Simulation summary

compound, symmetry, theory, result
FeIn(AsO4)2, #119, r2SCAN+U shifted to the HSE06 gap, refractive index in the long-wavelength limit 1.98; ε_inf 3.90; refractive index at a wavelength of 589 nm 2.03; long-wavelength birefringence 0.126; 589 nm birefringence 0.133; ν_d 21
Nb12IrSn3, #47, DFT-r2SCAN, average Bader charge of Nb 0.43 e; average Bader charge of Ir -2.12 e; average Bader charge of Sn -1.00 e
MgAu6Zn8, #148, DFT-r2SCAN, V_zz(Mg) 2.34 ×10²¹ V/m²; (V_xx − V_yy)/V_zz at the Mg site 0.00; abs(C_Q) for Mg 11.3 MHz; highest Mg NQR frequency 3.38 MHz
CsNaZn2Br6, #15, r2SCAN+rVV10, ΔE_hull 57 meV atom⁻¹; energy of cohesion 2.76 eV atom⁻¹; density 3.49 g/cm³